Computed values

## hexagonal InNiTh in P-62m, Pt on the Ni site (next to 3 In and 6 Th), 11.1% Pt
DFT-r2SCAN results
density of electronic states g(E) within roughly 0.4 eV on either side of the Fermi level: 0.551 states/eV per atom

## AgCd2CCl in P4mm
DFT-PBE results
unit cell dimension a: 4.639 Å
c: 4.425 Å

## hexagonal MoSe4W in P-6m2
PBE+D3(BJ) results
unit cell dimension a: 3.276 Å
c: 12.74 Å

## cubic MnOsVZr (110) in F-43m, 6.6 Å film
DFT-PBE results
remark: doubtful
surface energy γ: 2.47 J/m²

## monoclinic CdO6Sn4Zn in Cm
DFT-PBE results
theoretical density: 5.712 g/cm^3
avg. NN distance r_NN: 2.165 Å
unit cell dimension a: 9.933 Å
unit cell dimension b: 5.517 Å
c: 8.631 Å
conventional-cell β: 113.1 °

## monoclinic AlInO3 in C2/m
DFT-PBE results
mean atomic volume: 12.2 Å³/atom

## PtCuAl2 in P21
MACE-MPA-0 (machine-learned potential) results
remark: without LO-TO splitting
ω_max(Γ): 346 cm^-1

## orthorhombic CdIn2O4 in Imma, neutral In-site vacancy (6-fold site), 28-atom cell, from the pure elements
SevenNet-0 (machine-learned potential) results
formation enthalpy: 7.82 eV

## rhombohedral Al4AsP2Sb (11-20) in R3m, 6.1 Å film
DFT-HSE06 results
remark: doubtful: the step to a band edge, which was taken from another method's bands, may not hold here
E_vac − E_VBM: 5.55 eV

## CaCuP in P63/mmc, Si substituting for P, 1 in 8
PET-OMAD-S (machine-learned potential) results
substitutional energy: 1.66 eV

## hexagonal NbS4W in P-6m2, neutral native W interstitial, 24-atom cell
GFN1-xTB (tight binding) results
density of electronic states g(E) within roughly 0.4 eV on either side of the Fermi level: 0.431 states/eV per atom

## CsCl-type CdSr
r²SCAN+rVV10 results
density of electronic states g(E) within roughly 0.4 eV on either side of the Fermi level: 0.691 states/eV per atom

## cubic Laves phase Cr2Ta
PBE+SOC results
remark: doubtful
density of electronic states g(E) within roughly 0.4 eV on either side of the Fermi level: 0.970 states/eV per atom

## cubic CuTa3 in Pm-3m
DFT-PBEsol results
mean atomic volume: 16.3 Å³/atom

## monoclinic BiIn2SbTe6 in Cm
PET-OMat-S+D3(BJ) (machine-learned potential) results
remark: without LO-TO splitting
ω_max(Γ): 153 cm^-1

## hexagonal MoN2V in P63/mmc
DFT-PBEsol results
density of electronic states g(E) within roughly 0.4 eV on either side of the Fermi level: 0.305 states/eV per atom

## orthorhombic As2Ga2In3P3 in Imm2
DFT-PBEsol results
remark: doubtful: the gap is so narrow that the bands may be inverted
harmonic average of the effective mass of holes over crystal directions: 0.070 m0

## monoclinic HfN6Nb4Ta in Pm, neutral N-site vacancy (next to 1 Hf, 3 Nb and 2 Ta), 24-atom cell
DFT-r2SCAN results
density of electronic states g(E) within roughly 0.4 eV on either side of the Fermi level: 0.285 states/eV per atom

## trigonal CHfN2Ti2 in P3m1, neutral N antisite on the C site, 24-atom cell
DFT (LDA) results
density of electronic states g(E) within roughly 0.4 eV on either side of the Fermi level: 0.361 states/eV per atom

## beta-BaZn2As2 in I4/mmm, Te substituting for As, 1 in 10
DFT-PBEsol results
remark: doubtful
density of electronic states g(E) within roughly 0.4 eV on either side of the Fermi level: 0.118 states/eV per atom

## Hf6ZrInN8 in Fm-3m
DFT-PBE results
remark: doubtful: it includes the strain energy of another functional's geometry
formation energy referenced to the Pm-3m phases of Hf3ZrN4 and Hf3InN4: 30.10 meV/atom

## rhombohedral Pb2SSe in R-3m, neutral S antisite on the Pb site, 28-atom cell, from the pure elements
MACE-MPA-0 (machine-learned potential) results
formation enthalpy: 2.19 eV

## wurtzite MgTe (10-10), 4.0 Å film
DFT (LDA) results
remark: doubtful: it includes the strain energy of another functional's geometry
surface energy γ: 0.34 J/m²

## rhombohedral GaInO3 in R-3
DFT-PBE results
unit cell dimension a: 5.293 Å
c: 14.27 Å